Computed values

Formula	System	Method	Result
gas-phase reaction MoOCl4 + SiH(OSiH3)3 → MoH(OSi(OSiH3)3)Cl4	second reactant: a molecular model of a hydride; surface modeled: silica	ωB97X-D3(BJ)	Hirshfeld partial charge on the Mo atom of the first reactant 0.82 e; Si–H interatomic distance for the bond undergoing reaction in the second reactant 1.47 angstrom; Si-H Mayer BO (reacting bond, reactant 2) 0.97; Hirshfeld charge q(Si) at the reaction centre of the second reactant 0.56 e
addition MoO2F2(g) + H2O(g) → MoO(OH)2F2(g)	-	ωB97X-D3(BJ)	Hirshfeld partial charge on the Mo atom of the first reactant 1.10 e; H–O interatomic distance for the bond undergoing reaction in the second reactant 0.96 angstrom; H-O Mayer BO (reacting bond, reactant 2) 1.00
the gas-phase oxidative addition Mo(CH2CHCH2)Cp(CO) + SiH4 → MoH(CH2CHCH2)(SiH3)Cp(CO)	-	ωB97X-D3(BJ)	Hirshfeld partial charge on the Mo atom of the first reactant 0.43 e; Si–H interatomic distance for the bond undergoing reaction in the second reactant 1.48 angstrom; Si-H Mayer BO (reacting bond, reactant 2) 0.96; Hirshfeld charge on Si in the second reactant 0.29 e
gas-phase reaction Mo(CO)5 + Si(OH)(OSiH3)3 → MoH(OSi(OSiH3)3)(CO)5	second reactant: a molecular model of a lone silanol; surface modeled: silica	ωB97X-D3(BJ)	Hirshfeld partial charge on the Mo atom of the first reactant 0.27 e; H–O interatomic distance for the bond undergoing reaction in the second reactant 0.96 angstrom; H-O Mayer BO (reacting bond, reactant 2) 0.93